Calculations on RP-structured Ba₄Zr₃O₁₀ (at zero stress) with DFT (LDA) (remark: not checked against measurements) yield an energy relative to 3 perovskite BaZrO3 + 1 rock-salt BaO of -191.0 meV per formula unit.